Computed values

Q: What does SCAN+rVV10 give for Ag6InAu [P4/mmm] (remark: doubtful: it includes the strain energy of another functional's geometry)?
A: The mixing enthalpy with respect to Pm-3m Ag3In and Pm-3m Ag3Au is -1.891 meV atom⁻¹.